Computed values

Crystal  Symmetry  experimental value  Theory  Calculated band gap [eV]
Ag2PdPtS4  Pbam, no. 55  -  DFT (r2SCAN)  0.23
orthorhombic Ca2Sn  -  band gap = 0.9 eV (PbCl2 type)  hybrid DFT (HSE06)  0.39